## La₂PtPd₅ (space group Pbam), neutral La antisite on the Pd site (LaPd) (site 1 of 3), supercell size: 32 atoms, reference: pure elements
rev-vdW-DF2 results
remark: doubtful: it includes the strain energy of another functional's geometry
formation energy: 1.48 eV

## Nb₄Ru (space group C2/m)
HISS results
density of states within about 0.4 eV of the Fermi level: 0.532 states/eV per atom

## YScPd (space group P31m), Zn replacing Sc (ZnSc), 1-in-9 replacement
HISS results
density of states within about 0.4 eV of the Fermi level: 0.744 states/eV per atom

## BaSrHfSe4 (space group Pm)
MACE-MPA-0+D3(BJ) (machine-learned potential) results
highest zone-centre vibration of the computed cell: 259.0 cm⁻¹

## FeCoPd₄ (space group P4/mmm)
PET-OMat-S (machine-learned potential) results
elastic constant C44: 89.97 GPa
Poisson's ratio (Hill average): 0.296
longitudinal speed of sound in a polycrystal: 4.625 km/s
transverse speed of sound in a polycrystal: 2.489 km/s
elastic Debye temperature: 342.0 K

## Ti4VIr3 (space group I4/mmm), (100) surface, 4.3 Å film
DFT (r2SCAN) results
spin polarisation near the Fermi level: -2.79 %
largest spin moment on one atom: 2.507 μB

## ordered Ba₀.₂₅Sr₀.₇₅PtIn₂ (space group Cm)
SevenNet-l3i5 (machine-learned potential) results
shear modulus (Hill average): 13.21 GPa
Young's modulus (Hill average): 36.14 GPa
highest zone-centre vibration of the computed cell: 124.9 cm⁻¹
energy of mixing from BaPtIn2 and SrPtIn2 in the Cmcm structure: 4.785 meV/atom
Poisson's ratio (Hill average): 0.368
longitudinal speed of sound in a polycrystal: 2.739 km/s

## Sc2Zr3Zn2 (space group R3m), (11-20) surface, 11.9 Å film
DFT (r2SCAN) results
work function: 3.80 eV

## NbMoSi (space group P31m), Ga replacing Si (GaSi) (9-fold site), 1-in-9 replacement
hybrid DFT (HSE06) results
density of states within about 0.4 eV of the Fermi level: 0.351 states/eV per atom

## TaTiW₂Mo₂ (space group I4/mmm)
hybrid DFT (HSE06) results
volume: 15.9 Å³ per atom

## ZrS₂Br₂ (space group P1̄)
r²SCAN+D3(BJ) results
hole mass (harmonic mean over directions): 1.665 m_e

## Zr4S2Se5Te (space group P3m1), Sb substituting for Te, 1 in 4
HSE06+D3(BJ) results
density of states within about 0.4 eV of the Fermi level: 0.112 states/eV per atom